DFT results

Task: estimate the r2SCAN-D4//ωB97X-D3(BJ) result for the gas-phase dissociative electron attachment e⁻ + AlCl3(NCMe) → AlCl2(NCMe) + Cl⁻ (NCMe: acetonitrile) (remark: not checked against measurements).
Answer: thermodynamic threshold energy at 0 K 1.63 eV

Task: estimate the HSE06 result for the vacancy–N complex (V_O–N_O) in θ-Al2O3 (lowest-energy structure taken separately for each charge) (remark: its two charges lie on unlike sites or axes; not checked against measurements).
Answer: (+1/-1) charge transition level above the VBM at -1.5% hydrostatic volume change 3.965 eV, (+1/-1) charge transition level above the VBM at +1.5% hydrostatic volume change 3.996 eV, thermodynamic transition level ε(+1/-1) relative to the valence band maximum under -2% biaxial strain in the (001) plane 4.022 eV, thermodynamic transition level ε(+1/-1) relative to the valence band maximum under +2% biaxial strain in the (001) plane 3.972 eV, (+1/-1) charge transition level above the VBM at -1% strain under uniaxial stress along [100] 4.003 eV and (+1/-1) charge transition level above the VBM at +1% strain under uniaxial stress along [100] 3.960 eV

Task: estimate the r2SCAN-D4/SMD//B3LYP-D4 result for the aqueous etch step in which water breaks the Si-H bond of Si(SiH3)3-H (cluster model for silicon) with the aid of HF (explicit solvation by 3 further H2O, 1 mol dm⁻³ etchant, by an associative mechanism) (remark: this method missed its lab check).
Answer: Gibbs free energy of activation ΔG‡ at 25 °C for the greatest climb from the reactants or any previously reached minimum 124.0 kJ/mol and log10 of the pseudo-first-order Eyring rate constant per bond in s⁻¹ at 25 °C and 1 mol/L etchant -8.9

Task: estimate the RPA+rSE@PBEsol//r2SCAN+rVV10 result for H2O/hydroxylated m-HfO2(001), bridging OH density 7.6 nm⁻² (not dissociated, surface concentration 0.95E14 cm-2) (remark: not checked against measurements).
Answer: energy of adsorption, negative when adsorption is favorable -1.00 eV

Q: What does PBEsol give for the Σ67 (776)[1-10] symmetric tilt grain boundary in bcc W (remark: not checked against measurements)?
A: The W_sep is 5.28 J/m2.

Q: What does r2SCAN+rVV10 give for single-atom Pd on a suspended graphene monolayer with a 21.8° misorientation tilt grain boundary built from pentagons and heptagons (in its adsorbed configuration)?
A: The Bader charge of Pd is 0.24 e, the Hirshfeld-partitioned spin magnetization on Pd is 0.00 Bohr magnetons, the net spin moment is 0 Bohr magnetons and the shortest palladium–carbon distance is 2.13 Å.

Task: estimate the RPBE//rev-vdW-DF2 result for the surface reaction Al(CH3CH(CH2)CH3)(CH3)(ads) → Al(CH3CH(CH2)CH3)(ads) + CH3(ads) on the Al termination of Al3Ti(110) (remark: this method puts whole depositions too far uphill).
Answer: reaction energy E_rxn, non-interacting separate adsorbates -0.04 eV

Q: What does r2SCAN+rVV10 give for BCl3 adsorbed on bare θ-TaN(0001), ending in Ta (coverage 1.12 per nm², intact) (remark: the surface is metastable, as it has a lower form; at best metastable, as a reacted form is lower in r2SCAN+rVV10)?
A: The sum of the net atomic Bader charges over the adsorbate is -1.12 e and the change in work function on adsorption (ΔΦ) is -0.64 eV.

Task: estimate the harmonic transition-state theory on RPBE//rev-vdW-DF2 result for the reaction Nb(CH3)2* + H* → Nb(CH3)* + CH4* on Si-terminated NbSi2(10-12) (remark: the surface itself rearranges; the saddle is only one stage's, and another may be higher; the path may not begin at the reactant's pose; DFT didn't follow the whole path).
Answer: lg(k_rev/s⁻¹) at 300 °C, site-normalised, unit coverages -4.2

Q: What does r2SCAN on PBEsol geometries give for Ge_Ta at the 1/2⟨111⟩ edge dislocation in Ta in Im-3m, No. 229 (b = 1/2⟨111⟩, line direction ⟨112⟩, slip plane (110), defect spacing of 8.0 Å along the line) (remark: this method missed its lab check)?
A: The defect–dislocation interaction energy, with attraction counted as positive is 0.82 eV.

Q: What does ωB97M-V/SMD//B3LYP-D4 give for H3PO4-mediated Ge–O cleavage of Ge(OH)2F-OSiH3 in water (cluster model for the oxide of SiGe) (explicit solvation by 3 further H2O, 1 mol dm⁻³ etchant, by an associative mechanism) (remark: this method missed its lab check)?
A: The free energy of the product complex with respect to the isolated reactants at 25 °C is 23.6 kJ/mol.

Task: estimate the PBE0-D3(BJ)//ωB97X-D3(BJ) result for the gas-phase dissociation tBuF → CH3CF(CH2)CH3 + H (parent molecule: tert-butyl fluoride) (remark: not checked against measurements).
Answer: energy required to break the bond at T = 0 K 4.23 eV